Calculated properties

DFT-r2SCAN predicts that an O atom (bonded to 1 In, 1 Ga and 2 Zn; to 1 Ga and 2 Zn without the defect; 2.86 Å from the defect) at an O vacancy (charge +2; the missing O was bonded to 1 In, 1 Ga and 2 Zn; nearest metals Zn at 1.5 Å, Ga at 2.3 Å, In at 2.4 Å, Ga at 3.2 Å and Zn at 3.3 Å) in amorphous InGaZnO4 of low density (5.53 g/cm³) (remark: not checked against measurements; a learned potential made the glass; without the cell's charged background, about 0.2 eV higher per unit of positive charge; with the core hole its sign may differ) has an O 1s binding energy shift in the initial-state approximation, relative to the O mean in the pristine film of -0.06 eV and a change in the atom's initial-state O 1s binding energy on introducing the defect of 0.12 eV.
DFT-r2SCAN gives an O atom (neighbours Ga at 1.83 Å (which has 4 O), Ga at 1.91 Å (5 O), Zn at 1.91 Å (4 O); 1.79 Å from the defect) at an O vacancy (charge +2; the missing O was bonded to 1 In, 1 Ga and 1 Zn; nearest metals Zn at 1.7 Å, Ga at 1.9 Å, In at 2.3 Å, Ga at 3.5 Å and Ga at 3.8 Å) in amorphous In-Ga-Zn oxide (In:Ga:Zn = 2:3:1) (remark: not checked against measurements; a learned potential made the glass; without the cell's charged background, about 0.2 eV higher per unit of positive charge; with the core hole its sign may differ) an O 1s binding energy shift in the initial-state approximation, relative to the O mean in the pristine film of 0.34 eV and a change in the atom's initial-state O 1s binding energy on introducing the defect of 1.15 eV.
DFT-r2SCAN predicts that an O atom (bonded to 2 Ga and 1 Zn; 3.91 Å from the defect) at interstitial H (charge -1; as a hydroxyl; nearest metals Ga at 2.4 Å, Zn at 2.5 Å, Zn at 2.6 Å, Zn at 2.6 Å and Ga at 2.7 Å) in amorphous GaZnO_x (Ga/Zn = 2/1) (remark: not checked against measurements; a learned potential made the glass; metals trap two of the electrons; includes a lasting rearrangement of the glass; without the cell's charged background, about 0.2 eV higher per unit of positive charge; with the core hole its sign may differ) has an O 1s binding energy shift in the initial-state approximation, relative to the O mean in the pristine film of 0.43 eV and a change in the atom's initial-state O 1s binding energy on introducing the defect of 0.22 eV.
DFT-r2SCAN predicts that an O atom (bonded to 1 In, 1 Ga and 2 Zn; 3.78 Å from the defect) at an O vacancy with one H 2.2 Å away (charge -1; as H on metal; the missing O was bonded to 2 In and 1 Zn; the metals nearest to the vacant site are Zn at 1.7 Å, In at 2.0 Å, In at 2.4 Å, Zn at 2.9 Å and Ga at 3.5 Å) in amorphous In-Ga-Zn-O (In:Ga:Zn = 2:1:2) (remark: not checked against measurements; a learned potential made the glass; metals trap two of the electrons, and in HSE06 such forms are almost never as stable as charge +1; without the cell's charged background, about 0.2 eV higher per unit of positive charge; with the core hole its sign may differ) has an O 1s binding energy shift in the initial-state approximation, relative to the O mean in the pristine film of 0.06 eV and a change in the atom's initial-state O 1s binding energy on introducing the defect of 0.37 eV.